crystal, space group, system, functional, remark, result
Cu₂MgSnTe₄, I4̄, "(103) face, terminated by Te over Cu, from the bulk band edges", DFT-HSE06, -, electron affinity 4.88 eV
tetragonal BaTiO3, P4mm, "O vacancy, site 1b at 0.5 0.5 0.04", r²SCAN with HSE06 band edges, "further charges may be stable; By its imaginary polar vibration the perfect crystal would distort at 0 K, and these numbers are for the undistorted form", unpaired electrons (charge +2) 0.00; unpaired electrons (charge +1) 1
CoHfF6, R-3m, "(01-12) surface, ending in half a plane of F over CoHfF4, from the bulk band edges", r²SCAN+U, -, electron affinity 4.11 eV
ZnSn(Sb₁₋ₓPₓ)₂ (x = 0.104), I4̄2d, substitutionally disordered alloy, r²SCAN+rVV10, -, formation energy -0.09 eV per atom
BaMg₂InGa, I4mm, "(101) face, terminated by half a plane of Ba over Mg", DFT-r2SCAN, -, work function 2.56 eV
Ba2CaAl2P4, C2/m, Li on Ca's site, r²SCAN+rVV10 with HSE06 band edges, -, transition level above valence band (+1/-1) 0.19 eV; transition level below conduction band (+1/-1) 0.82 eV
spinel CoFe2O4, Fd-3m, "neutral Co vacancy, Co-rich", r²SCAN+U, -, change of net moment 1 μB
sulvanite-type Cu₃VSe₄, -, Br dopant on a Se site, r²SCAN with HSE06 band edges, -, transition level above valence band (+1/0) 0.67 eV; transition level below conduction band (+1/0) 1.07 eV; transition level above valence band (0/-1) 1.29 eV; transition level below conduction band (0/-1) 0.44 eV
beta-Ga₂O₃, -, "P dopant on a Ga site, site 4i at 0.09 0 0.29, in the growth that favours it most", r²SCAN with HSE06 band edges, further charges may be stable, formation energy with Fermi level at valence band top (charge +2) -5.75 eV; formation energy with Fermi level at valence band top (charge +1) -1.69 eV; formation energy with Fermi level at valence band top (charge 0) 2.46 eV
Ge0.976Zr0.024O2, P42/mnm, random alloy, DFT-r2SCAN, -, mean nearest neighbour distances (Ge–O) 1.89 Å; mean nearest neighbour distances (Zr–O) 2.04 Å
antifluorite Na2Se, Fm-3m, Se vacancy, r²SCAN+rVV10 with HSE06 band edges, further charges may be stable, unpaired electrons (charge +2) 0.00; unpaired electrons (charge +1) 1; unpaired electrons (charge 0) 0.00
α-quartz SiO₂, P3₂21, defect pair of a N dopant on an O site and F at an interstitial site, DFT-r2SCAN, N_O–F_i can rearrange into a lower defect; F_i can rearrange into a lower defect, binding energy (positive if they attract) (N_O(+1) + F_i(0) → N_O–F_i(+1)) 2.78 eV; binding energy (positive if they attract) (N_O(0) + F_i(0) → N_O–F_i(0)) 2.41 eV; binding energy (positive if they attract) (N_O(0) + F_i(-1) → N_O–F_i(-1)) 0.24 eV; binding energy (positive if they attract) (N_O(-1) + F_i(-1) → N_O–F_i(-2)) -1.12 eV
La₃Y₂ScTe₆, C2/m, "(112̄) face, terminated by La₃Y₂ScTe₆ over La₃Y₂ScTe₆", r²SCAN+rVV10, -, surface energy 0.52 J/m²
Ca3AsBr3, Pm-3m, "(110) surface, ending in half a plane of Ca2Br2 over CaAsBr, from the bulk band edges", DFT-HSE06, -, ionization potential 3.76 eV
PaOBrCl, R3m, -, r²SCAN+rVV10, -, layer thickness between outermost nuclei 4.12 Å; layer strain when freed 0.0 %; layer spacing in the crystal 7.14 Å; shortest contact between layers 3.74 Å
BaIn₂P₂, P6₃/mmc, "(0001) face, terminated by half a plane of Ba over P", r²SCAN+rVV10, "The ionisation energy lies outside the usual range, so it may be wrong", surface energy 1.07 J/m²
ordered BaSe₀.₈S₀.₂, Immm, "Pr dopant on a Ba site, site 2a at 0 0 0, in the growth that favours it most", r²SCAN+rVV10 with HSE06 band edges, -, formation energy with Fermi level at valence band top (charge +1) -2.17 eV; formation energy with Fermi level at valence band top (charge 0) 0.63 eV
Ca3IrO6, R-3, "(01-12) surface, ending in CaO2 over Ca", DFT-r2SCAN, -, tensile surface stress averaged over directions -0.5 N/m
Sr₂MnNbO₆, I4/m, "(100) face, terminated by 2 O over Sr₂MnNbO₂", DFT-r2SCAN, -, tensile surface stress averaged over directions -0.4 N/m
Mg3MoN4, Pmn21, "Mo on N's site, site 2a at 0 0.83 0.14", r²SCAN with HSE06 band edges, further charges may be stable, unpaired electrons (charge +1) 2; unpaired electrons (charge 0) 1; unpaired electrons (charge -1) 0.00; unpaired electrons (charge -2) 1
wurtzite BeO, P6₃mc, defect pair of a B dopant on a Be site and a B dopant on a Be site, PBE0, the host may rearrange around B_Be–B_Be(-4); B_Be–B_Be(-4) may not be converged, binding energy (positive if they attract) (B_Be(-3) + B_Be(-1) → B_Be–B_Be(-4)) 2.58 eV
Co4Ir5, Immm, "(010) surface, ending in Co2Ir over 3 Ir", DFT-r2SCAN, -, surface energy 2.38 J/m²
CuInGeSe₄, I4̄, "(001) face, terminated by half a plane of Ge over 2 Se", r²SCAN+rVV10, -, mean surface energy 0.60 J/m²; mean tensile surface stress averaged over directions 0.9 N/m
HP2-SiS₂, -, "N dopant on a S site, site 4e at 0.41 0.14 0.58", r²SCAN with HSE06 band edges, -, transition level above valence band (+1/0) 0.87 eV; transition level below conduction band (+1/0) 2.99 eV; transition level above valence band (0/-1) 1.29 eV; transition level below conduction band (0/-1) 2.57 eV
Ag₂P₃, C2/m, "Si dopant on a P site, site 4i at 0.32 0 0.03", r²SCAN with HSE06 band edges, -, transition level above valence band (0/-1) 0.03 eV; transition level below conduction band (0/-1) 0.99 eV
Ca₂PdAuAs₂, P6̄m2, "(0001) face, terminated by half a plane of AuAs over Ca", DFT-r2SCAN, -, tensile surface stress averaged over directions -0.4 N/m
AuGeF₆, P1̄, -, r²SCAN+rVV10, -, exfoliation energy 21.7 meV/Å²; exfoliation energy 70 meV/atom; exfoliation energy without relaxing the layer 26.3 meV/Å²
rock-salt ZrC, -, Ir at infinite dilution, DFT-r2SCAN, it replaces Zr, heat of solution at saturation 3.05 eV; change of volume -6.6 Å³ per solute atom
ZnAl₁₀O₁₆, R3m, missing Zn atom, r²SCAN with HSE06 band edges, -, transition level above valence band (-1/-2) 2.67 eV; transition level below conduction band (-1/-2) 3.73 eV
SrPdBi, Pnma, dilute Cu solute, r²SCAN+rVV10, it replaces Pd; with a chemical potential of -0.45 eV for the replaced atom, heat of solution from its element 0.30 eV
ZnAu₂F₈, P2₁/c, Li dopant on a Zn site, DD-RSH-CAM, further charges may be stable, transition level above valence band (0/-1) 2.07 eV; transition level below conduction band (0/-1) 5.04 eV
rhodonite (CaMn₄Si₅O₁₅), -, "(11̄1) face, terminated by O over Mn (out of MnSiO₂), O (out of MnO), Mn (out of MnO), SiO₂ (out of MnSiO₂), O and O", r²SCAN+U, -, surface energy 0.86 J/m²